crystal; space group; case; theory; remark; result
TaV2N3; P4/mmm; on the lattice of TaNb2N3; r2SCAN meta-GGA; "doubtful; without LO-TO splitting"; highest Γ-point phonon frequency 499 1/cm
La4Pt4SbP3; Imm2, no. 44; on the lattice of La4Pt4SbAs3; DFT (PBEsol); -; lowest Γ-point phonon frequency excluding acoustic modes (imaginary reported as negative) 18.03 1/cm
NaCuC2; P4/mmm, no. 123; +0.5% uniaxial strain along [100]; r2SCAN meta-GGA; without LO-TO splitting; highest Γ-point phonon frequency 2000 1/cm
Ba2Sr3CaO6; C2/m; -; r2SCAN meta-GGA; -; "average bond length from Ca to its 6 closest atoms 2.495 Å; average bond length from Ba to its 6 closest atoms 2.683 Å"